First-principles data

HSE06 gives Hf2Pt3 (I4/mmm, tetragonal) (relaxed using the r2SCAN functional) (remark: the lattice has imaginary phonons at 295 K in one or more functionals) a ballistic conductance per area (across the (001) plane) of 0.381 ×10¹⁵ S/m², a ballistic conductance per area (across the (100) plane) of 0.583 ×10¹⁵ S/m², a ballistic conductance per area (across the (110) plane) of 0.638 ×10¹⁵ S/m², a ballistic conductance per area (across the (101) plane) of 0.579 ×10¹⁵ S/m² and a ballistic conductance per area (across the (111) plane) of 0.634 ×10¹⁵ S/m².